wurtzite AlN with Zn on 16.7% of the cation sites and Hf on 16.7% of the cation sites, stress-free, one quasi-random Al32Zn8Hf8N48 cell
functional: HSE06 on r2SCAN+rVV10 geometries
remark: this method missed its lab check
theoretical band gap Eg (counting any defect levels): 3.20 eV

antipolar Pbca phase of Hf0.5Zr0.5O2 with 6.25% of the cations replaced by La, another 6.25% by Y and 3.12% of the O atoms removed for charge compensation, fully relaxed Hf14Zr14La2Y2O62 supercell, one special quasi-random structure
functional: HSE06 on r2SCAN+rVV10 geometries
remark: not checked against measurements
theoretical band gap Eg (counting any defect levels): 5.28 eV

polar orthorhombic (Pca21) HfO2, (001) film at -3% biaxial strain, uniform polarization reversal through the tetragonal structure
functional: HSE06 on r2SCAN+rVV10 geometries
theoretical band gap Eg (at the transition state): 6.24 eV

anatase TiO2 with 2 In for Ti and 2 interstitial H in 8 formula units, lowest arrangement found, stress-free, space group P1
functional: HSE06 on r2SCAN+rVV10 geometries
remark: not checked against measurements
theoretical band gap Eg: 3.67 eV

Mg-Sn co-doped wurtzite AlN with 4.17% Mg and 4.17% Sn on the cation sites, fully relaxed, one Al44Mg2Sn2N48 SQS, lowest unconstrained polarization switching pathway found for 48 f.u.
functional: HSE06 on r2SCAN+rVV10 geometries
theoretical band gap Eg (at the transition state): 4.47 eV

wurtzite GaN alloyed with Gd at 33.3% of the cation sites, (0001) film, biaxial strain ε = +2%, one quasi-random cation arrangement in a Ga32Gd16N48 cell
functional: HSE06 on r2SCAN+rVV10 geometries
remark: this method missed its lab check; 4f levels left out
theoretical band gap Eg (counting any defect levels): 2.74 eV

wurtzite Al0.75Sc0.25N:Si with 6.25% cation-site substitution and 2.08% of cation sites vacant for charge compensation, (0001) film, biaxial strain ε = +1%, one quasi-random cation arrangement in an Al32Sc12Si3N48 cell
functional: HSE06 on r2SCAN+rVV10 geometries
remark: this method missed its lab check
theoretical band gap Eg (counting any defect levels): 3.97 eV

wurtzite AlN alloyed with Sc at 8.33% of the cation sites, (0001) film, equibiaxial strain -1%, one SQS realization (Al44Sc4N48), lowest unconstrained path found for polarization switching in 48 f.u.
functional: HSE06 on r2SCAN+rVV10 geometries
theoretical band gap Eg (at the transition state): 5.04 eV

non-ferroelectric orthorhombic Hf0.5Zr0.5O2 with Pbcn symmetry, in-plane lattice fixed to the polar phase's (001) plane at -3% biaxial strain, most stable orientation of this phase, one Hf16Zr16O64 special quasirandom structure
functional: HSE06 on r2SCAN+rVV10 geometries
remark: not checked against measurements
theoretical band gap Eg: 6.30 eV

tetragonal (P42/nmc) HfO2 with Mo on 6.25% of the cation sites and compensating vacancies on 3.12% of the cation sites, stress-free, one quasi-random Hf29Mo2O64 cell
functional: HSE
remark: not checked against measurements; the tetragonal cell is distorted, and is tetragonal only on average
theoretical band gap Eg (counting any defect levels): 3.66 eV

Sr-doped polar orthorhombic ZrO2 (Pca2₁) with Sr on 3.12% of cation sites and charge-compensating vacancies on 1.56% of O sites, (111) film, equibiaxial strain +1%, one SQS realization (Zr31SrO63), lowest unconstrained path found for polarization switching in 32 f.u.
functional: HSE06 on r2SCAN+rVV10 geometries
theoretical band gap Eg (at the transition state): 5.53 eV

TiO2 (anatase, 8 f.u. cell, 1 Zr in place of Ti), (001) layer biaxially strained by -2%, P2 space group
functional: GGA-PBEsol
remark: not checked against measurements; its symmetry isn't settled
theoretical band gap Eg: 2.37 eV

charge-compensated La/Al co-doped polar orthorhombic ZrO2 (Pca2_1) with La on 3.12% and Al on 3.12% of cation sites and vacancies on 1.56% of O sites, fully relaxed Zr30LaAlO63 supercell, one special quasi-random structure
functional: DFT-LDA
remark: not checked against measurements
theoretical band gap Eg (counting any defect levels): 3.43 eV

charge-compensated Al/Ge co-doped polar orthorhombic HfO2 (Pca2_1) with Al on 12.5% and Ge on 6.25% of cation sites and vacancies on 3.12% of O sites, fully relaxed Hf26Al4Ge2O62 supercell, one special quasi-random structure
functional: HSE06 on r2SCAN+rVV10 geometries
remark: not checked against measurements; the polar phase is strongly distorted
theoretical band gap Eg (counting any defect levels): 5.38 eV

ZrO2 (Pca2₁) doped with Ti at 6.25% of the cation sublattice, (001) film, +3% biaxial strain, Zr30Ti2O64 SQS cell, homogeneous polarization switching with polar and spacer layers interchanged
functional: HSE06 on r2SCAN+rVV10 geometries
theoretical band gap Eg (at the transition state): 4.78 eV

wurtzite GaN alloyed with In at 16.7% of the cation sites, zero external stress, single Ga40In8N48 SQS cell, concerted ferroelectric switching via layered hexagonal geometry
functional: HSE06 on r2SCAN+rVV10 geometries
theoretical band gap Eg (at the transition state): 2.29 eV